Calculated properties

According to r²SCAN, an O atom (bonded to 1 In, 1 Ga and 1 Zn at 1.82 to 2.16 Å) in low-density non-crystalline InGaZnO₄ (mass density 5.53 g/cm³) (quenched structure 7, no defects) (remark: such values missed their lab check; a learned potential made the glass) has an electric quadrupole coupling constant C_Q of the O-17 nucleus of 5.39 MHz and an EFG tensor asymmetry of 0.70.

At the r²SCAN level, an O atom (bonded to 3 Ga; 2.61 Å from the defect) at interstitial H (charge +1; as a hydroxyl; nearest metals Ga at 2.3 Å, Ga at 2.6 Å, Ga at 2.7 Å, Ga at 2.8 Å and Ga at 2.9 Å) in amorphous Ga2O3 (remark: such values missed their lab check; a learned potential made the glass; includes a lasting rearrangement of the glass) shows an electric quadrupole coupling constant C_Q of the O-17 nucleus of 5.76 MHz and an EFG tensor asymmetry of 0.28.

At the r²SCAN level, an O atom (bonded to 2 In and 1 Ga; 2.73 Å from the defect) at interstitial H (charge -1; as H on metal; nearest metals In at 1.8 Å, Ga at 2.1 Å, In at 2.3 Å, Ga at 3.3 Å and In at 3.4 Å) in In-Ga-O in the amorphous phase (In:Ga at. ratio 1:1) (remark: such values missed their lab check; a learned potential made the glass; usually not the lowest form at this charge) shows an electric quadrupole coupling constant C_Q of the O-17 nucleus of 5.43 MHz and an EFG tensor asymmetry of 0.41.

According to r²SCAN, an O atom (bonded to 1 Ga and 2 Zn at 1.77 to 1.97 Å) in amorphous In-Ga-Zn oxide (In:Ga:Zn = 2:1:3) (defect-free, quenched sample 2) (remark: such values missed their lab check; a learned potential made the glass) has an electric quadrupole coupling constant C_Q of the O-17 nucleus of 4.68 MHz and an EFG tensor asymmetry of 0.58.

According to r²SCAN, an O atom (of a hydroxyl; neighbours Ga at 2.00 Å (which has 6 O), In at 2.17 Å (4 O); H at 0.970 Å; 0.97 Å from the defect) at interstitial H (charge -1; as a hydroxyl; nearest metals In at 2.6 Å, Ga at 2.6 Å, Ga at 2.8 Å, In at 2.8 Å and In at 3.1 Å) in amorphous InGaZnO_x (In/Ga/Zn molar ratio 10/1/1) (remark: such values missed their lab check; a learned potential made the glass; it may ionize in a larger cell; metals trap two of the electrons, and in HSE06 such forms are almost never as stable as charge +1; includes a lasting rearrangement of the glass; the sign means little, as η is near 1) has an electric quadrupole coupling constant C_Q of the O-17 nucleus of -7.09 MHz and an EFG tensor asymmetry of 0.87.

At the r²SCAN level, an O atom (bonded to 1 In and 2 Ga; 3.29 Å from the defect) at interstitial H (charge -1; as H on metal; nearest metals Ga at 1.5 Å, In at 3.0 Å, In at 3.0 Å, Ga at 3.1 Å and Ga at 3.2 Å) in amorphous In-Ga oxide (In:Ga = 1:2) (remark: such values missed their lab check; a learned potential made the glass; usually not the lowest form at this charge) shows an electric quadrupole coupling constant C_Q of the O-17 nucleus of 5.99 MHz and an EFG tensor asymmetry of 0.21.

At the LAK on r2SCAN geometries level, an O atom (bonded to 1 In and 3 Zn at 1.96 to 2.07 Å) in amorphous InGaZnO_x (In/Ga/Zn molar ratio 3/1/2) (quenched structure 5, no defects) (remark: such values missed their lab check; a learned potential made the glass) shows an electric quadrupole coupling constant C_Q of the O-17 nucleus of -2.87 MHz.

At the LAK on r2SCAN geometries level, an O atom (bonded to 2 In, 1 Ga and 1 Zn; 2.99 Å from the defect) at interstitial H (charge -1; as H on metal; nearest metals Zn at 1.7 Å, Zn at 1.7 Å, Ga at 2.8 Å, Zn at 3.0 Å and In at 3.1 Å) in amorphous InGaZnO_x (In/Ga/Zn molar ratio 5/1/6) (remark: such values missed their lab check; a learned potential made the glass; usually not the lowest form at this charge) shows an electric quadrupole coupling constant C_Q of the O-17 nucleus of 3.00 MHz.

At the HSE06 on r2SCAN geometries level, an O atom (bonded to 2 In and 2 Zn; to 3 In and 2 Zn without the defect; 2.83 Å from the defect) at an O vacancy holding one H (charge +1; as H on metal; the missing O was bonded to 1 In and 3 Zn; nearest metals Zn at 2.0 Å, Zn at 2.0 Å, In at 2.4 Å, Zn at 2.4 Å and Zn at 3.2 Å) in amorphous In-Zn oxide (In:Zn = 1:3) (remark: such values missed their lab check; a learned potential made the glass) shows an electric quadrupole coupling constant C_Q of the O-17 nucleus of 1.61 MHz.

At the r²SCAN level, an O atom (bonded to 3 In; 3.88 Å from the defect) at an O vacancy holding one H (charge -1; as H on metal; the missing O was bonded to 3 In; nearest metals In at 2.0 Å, In at 2.0 Å, In at 2.2 Å, In at 3.3 Å and In at 3.8 Å) in In-Zn-O in the amorphous phase (In:Zn at. ratio 2:1) (remark: such values missed their lab check; a learned potential made the glass; the structure isn't a minimum in HSE06; it may ionize in a larger cell; metals trap two of the electrons, and in HSE06 such forms are almost never as stable as charge +1; includes a lasting rearrangement of the glass) shows an electric quadrupole coupling constant C_Q of the O-17 nucleus of 4.03 MHz and an EFG tensor asymmetry of 0.60.

According to r²SCAN, an O atom (bonded to 3 Ga at 1.87 to 1.96 Å) in amorphous InGaZnO_x (In/Ga/Zn molar ratio 1/3/2) (quenched structure 7, no defects) (remark: such values missed their lab check; a learned potential made the glass) has an electric quadrupole coupling constant C_Q of the O-17 nucleus of 4.78 MHz and an EFG tensor asymmetry of 0.59.

At the LAK on r2SCAN geometries level, an O atom (bonded to 1 Ga and 2 Zn; 3.52 Å from the defect) at an O vacancy holding one H (charge +1; as H on metal; the missing O was bonded to 4 Zn; nearest metals Zn at 1.8 Å, Zn at 1.9 Å, Zn at 1.9 Å, Zn at 2.7 Å and Ga at 3.8 Å) in Ga-Zn-O in the amorphous phase (Ga:Zn at. ratio 1:5) (remark: such values missed their lab check; a learned potential made the glass) shows an electric quadrupole coupling constant C_Q of the O-17 nucleus of -3.95 MHz.